Within scalar-relativistic MP2, an isolated pair of neutral He and Sc atoms (lowest electronic state found, relative to the separate atoms) (remark: not checked against measurements) is found to have an interaction energy (3.25 Å apart) of 0.073 eV and an interaction energy (3.5 Å apart) of 0.041 eV.
Within HSE06 on r2SCAN geometries, an In atom (bonded to 6 O; 3.74 Å from the defect) at interstitial H (charge -1; as a hydroxyl; nearest metals Zn at 2.3 Å, Ga at 2.4 Å, In at 2.6 Å, In at 2.6 Å and In at 2.9 Å) in amorphous In-Ga-Zn-O (In:Ga:Zn = 10:1:1) (remark: such values missed their lab check, which had only other elements; a learned potential made the glass; it may ionize in a larger cell; metals trap two of the electrons, and in HSE06 such forms are almost never as stable as charge +1; includes a lasting rearrangement of the glass; the sign means little, as η is near 1) is found to have a quadrupole coupling C_Q of ¹¹⁵In of 129 MHz.
Within r2SCAN on HSE06 geometries, Sn on Zn's site next to a vacancy of Zn in wurtzite ZnO (P63mc) (charge +2, spin 1, about Cs symmetry, nucleus: O with 4 Zn at 1.95 to 1.99 Å, 3.02 Å from the atom with the most spin, mean of 2 alike) (remark: in a test radical the isotropic part was over 25% off the all-electron value) is found to have an isotropic ¹⁷O hyperfine coupling a of -2.35 MHz and an axial ¹⁷O hyperfine coupling b (A∥ = a + 2b) of -3.67 MHz.
AlH3(N(CH3)3) adsorbed on Al-terminated θ-CuAl2(001) precovered with 2.2 dmap per nm² (1.83 nm² cell, dmap: 1-dimethylamino-2-propoxide) was studied in rev-vdW-DF2 (remark: the surface itself rearranges), where its shortest bond from adsorbate Al to surface Cu equals 2.67 Å, its shortest bond from adsorbate Al to surface Al equals 2.80 Å, its shortest bond from adsorbate H to surface Al equals 1.73 Å, its Al-N bond length within the adsorbate equals 2.40 Å, its longest C-N bond length within the adsorbate equals 1.48 Å and its longest Al-H bond length within the adsorbate equals 1.76 Å.
SiH3Cl adsorbate on dimerized Si0.5Ge0.5(100), 2×1 reconstruction, every dimer atom carrying exactly one H (coverage 0.82 per nm², intact) was studied in r2SCAN+rVV10 (remark: one random arrangement of the alloy), where its net Bader charge on the adsorbate equals -0.02 e and its vacuum level shift on adsorption equals 0.17 eV.
Within scalar-relativistic ωB97M-V, an isolated system of one neutral beryllium atom and one neutral mercury atom (lowest electronic state found, head-on collision, by centre-of-mass energy) (remark: not checked against measurements) is found to have a distance of closest approach (at 1 eV) of 2.006 Å, a distance of closest approach (at 3 eV) of 1.723 Å, a distance of closest approach (at 10 eV) of 1.400 Å, a distance of closest approach (at 30 eV) of 1.113 Å, a distance of closest approach (at 100 eV) of 0.836 Å and a distance of closest approach (at 300 eV) of 0.607 Å.
a rearranged, initially bare monoclinic HfO2(001) surface at an adsorbed HBr coverage of 8.5 nm⁻² (1.05 nm² cell) was studied in r2SCAN+rVV10 (remark: a rebuilt layer, which a real surface needn't reach; from a provisional projection), where its mean ICOHP of the intact back bonds to Hf before the modification (surface O bonded to 1 H of the added atoms) equals -6.91 eV and its mean ICOHP of the intact back bonds to Hf after the modification (surface O bonded to 1 H of the added atoms) equals -4.83 eV.
wz-GaN:Mg,Zr with 16.7% Mg and 16.7% Zr as percentages of all cation sites ((0001) film at -2% biaxial strain, one quasi-random Ga32Mg8Zr8N48 cell) was studied in LDA (remark: not checked against measurements), where its lattice constant a equals 3.195 Å and its lattice constant c equals 5.261 Å.